Simulation summary

DFT (r2SCAN) gives CaTi2O2(AsO4)2 (Fdd2) a computed bandgap of 3.19 eV. DFT (r2SCAN) predicts that Mg3Ir3Ga2 (R3m) has a computed bandgap of 0.00 eV.